First-principles data

According to AM05, BiF$_{5}$Li$_{2}$ in I4/m, tetragonal has a lowest Γ-point phonon frequency excluding acoustic modes (imaginary reported as negative) of -137.4 1/cm. At the PBE level, MoN$_{2}$W in P6$_{3}$/mmc, hexagonal (biaxial ε$_{∥}$ = +0.75%, (0001) plane) shows a lowest Γ-point phonon frequency excluding acoustic modes (imaginary reported as negative) of 74.04 1/cm. According to revPBE, Ni$_{3}$Pd$_{2}$RuSi$_{3}$ in Amm2, orthorhombic has a lowest Γ-point phonon frequency excluding acoustic modes (imaginary reported as negative) of 95.55 1/cm. According to MEAM (force field), FeCo3 in C2/m has a lowest Γ-point phonon frequency excluding acoustic modes (imaginary reported as negative) of 129.1 1/cm. According to PBE+D3(BJ), MoS$_{3}$TeW in P3m1, trigonal has a lowest Γ-point phonon frequency excluding acoustic modes (imaginary reported as negative) of 33.96 1/cm. At the PET-MAD-S 1.6+D3(BJ) (machine-learned potential) level, AsBInN in P$\bar{6}$m2, hexagonal shows a lowest Γ-point phonon frequency excluding acoustic modes (imaginary reported as negative) of 33.40 1/cm. At the PBEsol level, C$_{2}$GeSi in P3m1, trigonal shows a lowest Γ-point phonon frequency excluding acoustic modes (imaginary reported as negative) of 201.8 1/cm. According to PBE, CdPbTe$_{2}$ in I4/mcm, tetragonal has a lowest Γ-point phonon frequency excluding acoustic modes (imaginary reported as negative) of -39.07 1/cm.